Calculated properties

trigonal HfPbSi2O8 in P3, No. 143
functional: r2SCAN meta-GGA
electron band mass: 1.29 m0

rhombohedral Sc2Se2S in R3m, No. 160
functional: r2SCAN+rVV10
electron band mass: 0.71 m0

triclinic C4H4O2 in P-1, No. 2
functional: rVV10
remark: doubtful
electron band mass: 3.46 m0

rhombohedral ordered LuMo0.5W0.5N3 in R3, No. 146
functional: mBEEF
electron band mass: 0.61 m0

tetragonal ordered Rb0.5K0.5CuC2 in P-4m2, No. 115, external pressure of 2 GPa
functional: DFT (PBEsol)
electron band mass: 0.34 m0

monoclinic RbAlP in C2/m, No. 12
functional: DFT (PBEsol)
electron band mass: 0.42 m0

monoclinic Cs2BaZn2Se4 in C2/m, No. 12
functional: BEEF-vdW
electron band mass: 0.25 m0

CsTlAg2Br4 in I222
functional: r2SCAN meta-GGA
electron band mass: 1.54 m0